DFT results

When an As dangling bond (backed by one Al, one Ga and one In) near the interface of Al2O3 on As-terminated In0.5Ga0.5As(001) (1.1 Å into the In0.5Ga0.5As from interface 1, the upper As-terminated (001) face of In0.5Ga0.5As against Al2O3, Fermi level at the VBM of In0.5Ga0.5As, against H2 molecules) is calculated with r²SCAN (remark: one site in one model; not checked against measurements), the formation energy of the defect in charge state +1 relative to the same site passivated by hydrogen is 0.22 eV, the formation energy of the defect in charge state 0 relative to the same site passivated by hydrogen is 0.50 eV and the formation energy of the defect in charge state -1 relative to the same site passivated by hydrogen is 0.92 eV. We ran HSE on a near-interface Si dangling bond with three O back-bonds at SiO2/Si(111) (4.8 Å into the amorphous SiO2 from interface 2, EF at the VBM of Si, vs. H2 molecules) (remark: one site in one model; not checked against measurements) and found that its formation energy of the defect in charge state +1 relative to the same site passivated by hydrogen is 1.99 eV, its formation energy of the defect in charge state 0 relative to the same site passivated by hydrogen is 2.00 eV and its formation energy of the defect in charge state -1 relative to the same site passivated by hydrogen is 3.97 eV. We ran HSE on a Si dangling bond (backed by three C) near the interface of Al2O3 on 4H-SiC(0001) (0.9 Å into the 4H-SiC from interface 1, the Si face, (0001), of 4H-SiC against Al2O3, Fermi level at the VBM of 4H-SiC, against H2 molecules) (remark: one site in one model; not checked against measurements) and found that its formation energy of the defect in charge state +1 relative to the same site passivated by hydrogen is -0.18 eV, its formation energy of the defect in charge state 0 relative to the same site passivated by hydrogen is 1.47 eV and its formation energy of the defect in charge state -1 relative to the same site passivated by hydrogen is 3.99 eV. When a C dangling bond (backed by three Si) near the interface of nitrided SiO2 on 4H-SiC(11-20) (0.8 Å into the 4H-SiC from interface 1, Fermi level at the VBM of 4H-SiC, against H2 molecules) is calculated with HISS (remark: one site in one model; not checked against measurements), the formation energy of the defect in charge state +1 relative to the same site passivated by hydrogen is 2.60 eV, the formation energy of the defect in charge state 0 relative to the same site passivated by hydrogen is 2.25 eV and the formation energy of the defect in charge state -1 relative to the same site passivated by hydrogen is 4.30 eV.